First-principles data

Calculations on the saddle-point configuration for an inward F hop at the Si-terminated TaSi₂(10-12) surface (F coverage 1.0 × 10¹⁴ cm⁻², lowest-energy adsorption site ↔ lowest-energy subsurface site no deeper than 2.15 Å) with rev-vdW-DF2 yield a maximum host-atom displacement Δr_max of 1.34 Å and a host deformation energy of 2.26 eV.
Calculations on subsurface F_i in CuAl₂(001) (θ phase, Al termination) (weakest-bound F at 5.5 atoms/nm² (4/cell), most stable subsurface site at depth ≤ 2.15 Å, others still adsorbed) with rev-vdW-DF2 yield a max. host atom displacement (combined effect of all F in the cell) of 0.65 Å and a substrate deformation energy per supercell caused by all its F atoms of 1.38 eV.
With rev-vdW-DF2, we obtain for the activated complex for oxygen diffusion into the (111) face of Al₃Sc terminated by aluminum and scandium (the most weakly bound atom of an adsorbed layer of 4.6 O atoms/nm² (4 per cell), with the others left on the surface, between its most stable site up to 2.15 Å deep and that 2.15 to 4.3 Å deep) a max. host atom displacement (combined effect of all O in the cell) of 0.30 Å and a substrate deformation energy per supercell caused by all its O atoms of 0.85 eV.
With rev-vdW-DF2, we obtain for O absorbed interstitially just under the (111) surface of Rh (weakest-bound O at 5.3 atoms/nm² (3/cell), most stable subsurface site at depth ≤ 2.15 Å, others still adsorbed) a max. host atom displacement (combined effect of all O in the cell) of 0.48 Å and a substrate deformation energy per supercell caused by all its O atoms of 1.70 eV.
Calculations on the oxygen atom adsorbed on the Ni/Si termination of NiSi(111) (axes b < a < c, 1.3 O atoms/nm², most stable site) with rev-vdW-DF2 yield a maximum host-atom displacement Δr_max of 0.12 Å and a host deformation energy of 0.09 eV.
With rev-vdW-DF2, we obtain for the saddle-point configuration for an inward F hop at the Si-terminated CoSi₂(111) surface (F coverage 2.0 × 10¹⁴ cm⁻², lowest-energy adsorption site ↔ lowest-energy subsurface site no deeper than 2.58 Å) (remark: the saddle leads to a state with a displaced host atom) a maximum host-atom displacement Δr_max of 2.12 Å and a host deformation energy of 3.14 eV.
With rev-vdW-DF2, we obtain for N/RuAl(100) (Al-terminated surface) (1.4 × 10¹⁴ N atoms/cm², lowest-energy position) a maximum host-atom displacement Δr_max of 0.31 Å and a host deformation energy of 0.71 eV.
With rev-vdW-DF2, we obtain for subsurface C_i in TiSi₂(111) (C54 phase, Si termination) (axes a < b < c, 1.5 C atoms/nm², most stable site 2.15 to 4.3 Å deep) (remark: the clean surface is partly reconstructed) a maximum host-atom displacement Δr_max of 0.33 Å and a host deformation energy of 1.11 eV.
Calculations on N absorbed interstitially just under the (10-10) surface of Ru (areal nitrogen concentration 1.4 nm⁻², lowest-energy configuration with the atom in the first 2.15 Å below the surface) with rev-vdW-DF2 yield a maximum host-atom displacement Δr_max of 0.90 Å and a host deformation energy of 1.80 eV.
Calculations on atomic O on the Ni-terminated δ-Ni2Si(100) surface (axes b < a < c, the most weakly bound atom of an adsorbed layer of 9.6 O atoms/nm² (5 per cell), with the others left on the surface, most stable site) with rev-vdW-DF2 (remark: metastable, as a structure with another adatom moved lies lower) yield a max. host atom displacement (combined effect of all O in the cell) of 0.57 Å and a substrate deformation energy per supercell caused by all its O atoms of 1.53 eV.
With rev-vdW-DF2, we obtain for the saddle-point configuration for an inward O hop at the Si-terminated Mo₃Si(110) surface (the most weakly bound atom of an adsorbed layer of 4.4 O atoms/nm² (3 per cell), with the others left on the surface, between its most stable site up to 2.15 Å deep and that 2.15 to 4.3 Å deep) a max. host atom displacement (combined effect of all O in the cell) of 0.47 Å and a substrate deformation energy per supercell caused by all its O atoms of 1.79 eV.
Calculations on subsurface interstitial H in stepped Mo(321) (areal hydrogen concentration 1.8 nm⁻², lowest-energy configuration with the atom in the first 2.15 Å below the surface) with rev-vdW-DF2 yield a maximum host-atom displacement Δr_max of 0.12 Å and a host deformation energy of 0.21 eV.